Calculated properties

- (100) surface of HfF4 with one extra HfF4 unit, reaction HfI3* + F* + SiI4(g) → HfI4* + SiFI3(g) at the added Hf atom (originally bonded to 6 F), 1.52 nm² cell: r2SCAN+rVV10 (remark: not checked against measurements) ΔE_rxn for the ligand-uptake step 0.24 eV
- ScF3 (100) facet at its site of sixfold coordination, reaction ScBr* + F* + HBr(g) → ScBr2* + HF(g) at a top Sc atom (originally bonded to 6 F), 1.62 nm² cell: ωB97M-V//r2SCAN+rVV10 (remark: not checked against measurements) ΔE_rxn for the ligand-uptake step -0.01 eV
- α-AlF3(01-12) plus one AlF3 unit, reaction Al* + en(g) → Al(en)* (en = ethylenediamine) at the added Al atom (originally bonded to 5 F), 1.92 nm² cell: ωB97M-V//r2SCAN+rVV10 (remark: not checked against measurements) ΔE_rxn for the ligand-uptake step -2.96 eV
- (10-14) surface of CoCl2 with one extra CoCl2 unit, reaction Co(NMe3)* + NMe3(g) → Co(NMe3)2* at the added Co atom (originally bonded to 4 Cl), 1.49 nm² cell: HSE06-D3(BJ)//r2SCAN+rVV10 (remark: not checked against measurements) ΔE_rxn for the ligand-uptake step -0.54 eV
- fluorinated m-ZrO2(-111) with 18.0 F/nm², reaction Zr* + CO(g) → Zr(CO)* at a top Zr atom (originally bonded to 6 F; already out on the surface, 6.4 Å from its lattice site), in a rebuilt form of the surface, 1.33 nm² cell: rev-vdW-DF2//r2SCAN+rVV10 (remark: not checked against measurements; a state may be metastable; the surface has many rebuilt forms, and lower ones may exist; the surface is metastable, as it has a lower form) ΔE_rxn for the ligand-uptake step -0.42 eV
- (001) surface of SnF4, reaction Sn* + en(g) → Sn(en)* (en = ethylenediamine) at a top Sn atom (originally bonded to 6 F), 1.65 nm² cell: r2SCAN+rVV10 (remark: not checked against measurements) ΔE_rxn for the ligand-uptake step -2.69 eV
- (001) surface of CuCl2, reaction Cu* + Cl* + CH3SH(g) → Cu(SCH3)* + HCl(g) at a top Cu atom (originally bonded to 4 Cl), 1.67 nm² cell: HSE06-D3(BJ)//r2SCAN+rVV10 (remark: not checked against measurements; a lower magnetic state may exist) ΔE_rxn for the ligand-uptake step -0.26 eV
- amorphous form of ZrF4, reaction Zr* + F* + HI(g) → ZrI* + HF(g) at a top Zr atom (originally bonded to 6 F), 1.39 nm² cell: HSE06-D3(BJ)//r2SCAN+rVV10 (remark: not checked against measurements; one site of one small amorphous model) ΔE_rxn for the ligand-uptake step 0.24 eV
- (110) surface of MgF2, reaction Mg* + F* + CF3COOH(g) → Mg(CF3COO)* + HF(g) at a top Mg atom (originally bonded to 5 F), 1.58 nm² cell: r2SCAN+rVV10 (remark: not checked against measurements) ΔE_rxn for the ligand-uptake step -0.46 eV
- (01-12) surface of GaF3 with one extra GaF3 unit, reaction Ga(NMe2)2* + F* + HNMe2(g) → Ga(NMe2)3* + HF(g) at the added Ga atom (originally bonded to 6 F), 2.01 nm² cell: RPBE//r2SCAN+rVV10 (remark: not checked against measurements; a state may be metastable) ΔE_rxn for the ligand-uptake step 1.21 eV
- (10-14) surface of FeCl2, reaction Fe* + Cl* + HI(g) → FeI* + HCl(g) at a top Fe atom (originally bonded to 5 Cl), 1.50 nm² cell: HSE06-D3(BJ)//r2SCAN+rVV10 (remark: not checked against measurements) ΔE_rxn for the ligand-uptake step -0.16 eV